transition-state theory on r2SCAN+rVV10 gives the reaction Hf(OtBu)4 → C16H35HfO4* + H* (by C-H scission; Hf(OtBu)4 = tetrakis(tert-butoxo)hafnium) at a full inhibitor layer of acetic acid (bound by AcOH → C2H3O2* + ½ H2; 7.4 per nm²) on clean W(110) (1.48 nm² surface unit cell, gas-phase pressure of 10 Pa) (remark: not checked against measurements; from a constrained structure, not a true saddle; the final products' energy is unknown; the inhibitors move aside, over an unknown barrier; with estimated vibrations) a log10(net TOF / s⁻¹) at 150 °C, without competing reactions of -59.0, a log10(net TOF / s⁻¹) at 250 °C, without competing reactions of -49.2 and a log10(net TOF / s⁻¹) at 350 °C, without competing reactions of -42.4. transition-state theory on optB88-vdW//r2SCAN+rVV10 gives the reaction Ru(tmm)(CO)3 → Ru(tmm)(CO)2* + CO* (Ru(tmm)(CO)3 = tricarbonyl(trimethylenemethane)ruthenium) at a full inhibitor layer of acetylacetone (enol) (bound by Hacac → C5H7O2* + ½ H2; 2.4 per nm²) on bare Pt(111) (1.67 nm² cell, gas at 10 Pa) (remark: not checked against measurements; a higher saddle may lie on the way; from a constrained structure, not a true saddle; with estimated vibrations) a log10(net TOF / s⁻¹) at 150 °C, without competing reactions of -27.8, a log10(net TOF / s⁻¹) at 250 °C, without competing reactions of -22.9 and a log10(net TOF / s⁻¹) at 350 °C, without competing reactions of -19.5. transition-state theory on optB88-vdW//r2SCAN+rVV10 predicts that the reaction [CH3O3S]* + HfCl4 → Cl* + [CH3O3S]HfCl3 at a full inhibitor layer of methanesulfonic acid (bound by MeSO3H + OH* → CH3SO3* + H2O; 3.4 per nm²), less one molecule per cell, on amorphous SiO2 surface bearing 4.1 OH groups per nm² (1.45 nm² surface unit cell, gas-phase pressure of 10 Pa) (remark: not checked against measurements; an unconfirmed saddle; one patch of a glass that a learned potential made; the separated products may be too high; the slab has a lower form; with estimated vibrations) has a log10(net TOF / s⁻¹) at 150 °C, without competing reactions of -0.2, a log10(net TOF / s⁻¹) at 250 °C, without competing reactions of -0.2 and a log10(net TOF / s⁻¹) at 350 °C, without competing reactions of -0.3. transition-state theory on r2SCAN+rVV10 predicts that the reaction O-[C6H11]* + MoO2Cl2 → O-MoOCl2(O[C6H11])* at a full inhibitor layer of 3-hexyne (bound by hexyne + H* → C6H11*; 2.7 per nm²) on amorphous MoO3 with 4.1 OH per nm² (a model of molybdenum's native oxide) (1.46 nm² cell, gas at 10 Pa) (remark: not checked against measurements; one patch of a glass that a learned potential made; the product can fall back, so it assumes a further step that takes 1 s; with estimated vibrations) has a log10(net TOF / s⁻¹) at 250 °C, without competing reactions of -5.8, a log10(net TOF / s⁻¹) at 400 °C, without competing reactions of -7.6 and a log10(net TOF / s⁻¹) at 550 °C, without competing reactions of -8.8. transition-state theory on optB88-vdW//r2SCAN+rVV10 predicts that the reaction pyrrole → NC4H4* + H* (by N-H scission) on amorphous Al2O3 surface bearing 7.2 OH groups per nm² (1.11 nm² surface unit cell, gas-phase pressure of 10 Pa) (remark: r2SCAN+rVV10 missed its lab check on sticking probabilities; includes a surface proton's move; one patch of a glass that a learned potential made; the product can fall back, so it assumes a further step that takes 1 s; the slab has a lower form; with estimated vibrations) has a log10(net TOF / s⁻¹) at 150 °C, without competing reactions of -19.6, a log10(net TOF / s⁻¹) at 250 °C, without competing reactions of -18.5, a log10(net TOF / s⁻¹) at 350 °C, without competing reactions of -17.7 and a log10(net TOF / s⁻¹) at 450 °C, without competing reactions of -17.2. transition-state theory on rev-vdW-DF2//r2SCAN+rVV10 predicts that the reaction MoO2Cl2 → MoOCl2* + O* at a full inhibitor layer of phenol (bound by phenol → C6H5O* + ½ H2; 2.6 per nm²) on bare Mo(110) (1.54 nm² cell, gas at 10 Pa) (remark: not checked against measurements; from a constrained structure, not a true saddle; the product can fall back, so it assumes a further step that takes 1 s; with estimated vibrations) has a log10(net TOF / s⁻¹) at 250 °C, without competing reactions of -3.4, a log10(net TOF / s⁻¹) at 400 °C, without competing reactions of -5.8 and a log10(net TOF / s⁻¹) at 550 °C, without competing reactions of -7.3. transition-state theory on optB88-vdW//r2SCAN+rVV10 predicts that the reaction Ru(EtCp)2 → C14H17Ru* + H* (by C-H scission; Ru(EtCp)2 = bis(ethylcyclopentadienyl)ruthenium) at a full inhibitor layer of pivalic acid (bound by tBuCOOH → C5H9O2* + ½ H2; 3.8 per nm²), less one molecule per cell, on clean Ru(0001) (1.57 nm² surface unit cell, gas-phase pressure of 10 Pa) (remark: not checked against measurements; a higher saddle may lie on the way; an unconfirmed saddle; assumes that the H is carried off; the inhibitors move aside, over an unknown barrier; with estimated vibrations) has a log10(net TOF / s⁻¹) at 150 °C, without competing reactions of -2.4, a log10(net TOF / s⁻¹) at 250 °C, without competing reactions of -2.3 and a log10(net TOF / s⁻¹) at 350 °C, without competing reactions of -2.1. transition-state theory on r2SCAN+rVV10 predicts that the reaction MoF6 → MoF6* (between the inhibitors) at a full inhibitor layer of butylphosphonic acid (bound by BuPO3H2 → PC4H10O3* + ½ H2; 5.6 per nm²), less one molecule per cell, on bare TiN(100) (1.78 nm² cell, gas at 10 Pa) (remark: not checked against measurements; from a constrained structure, not a true saddle; the adsorbed precursor is ionized, so this holds only at about one per cell; the top may be a constrained point on the way into the layer; with estimated vibrations) has a log10(net TOF / s⁻¹) at 250 °C, without competing reactions of 4.2, a log10(net TOF / s⁻¹) at 400 °C, without competing reactions of 4.1 and a log10(net TOF / s⁻¹) at 550 °C, without competing reactions of 4.1.